quartz (silica) [P3_221, No. 154], vacancy–vacancy complex (VSi–VO), charge -1, spin 1/2, about C1 symmetry, nucleus: O with 2 Si at 1.60 to 1.65 Å, 5.05 Å from the atom with the most spin by PBEsol on HSE06 geometries => ¹⁷O isotropic hyperfine coupling constant -14.7 MHz, anisotropic part b of the ¹⁷O hyperfine interaction (A∥ = a_iso + 2b) -4.66 MHz, oxygen-17 quadrupole coupling constant (QCC) -5.64 MHz, spin-up minus spin-down electron count in the atom's Voronoi cell 0.028 electrons